- InGaZnO4 (R3m) with Zr on 25% of the Ga sites (3.1×10²¹ cm⁻³), crystal with Ga and Zn in separate layers, periodic array of neutral dopants, at the undoped r2SCAN lattice, no spin-orbit coupling: r²SCAN (remark: the same calculation in HSE06 missed its lab check) optical effective mass of the electrons 0.641 m_e, unscreened plasma energy 2.57 eV
- hydrogen-doped SnO2 (P42/mnm) with [H_O] = 8.6×10²⁰ cm⁻³ (1.56% of that sublattice), neutral dopants in a periodic supercell, undoped r2SCAN lattice parameters, without SOC: HSE06 on r2SCAN geometries (remark: this method missed its lab check) optical effective mass of the electrons 0.414 m_e, unscreened plasma energy 1.69 eV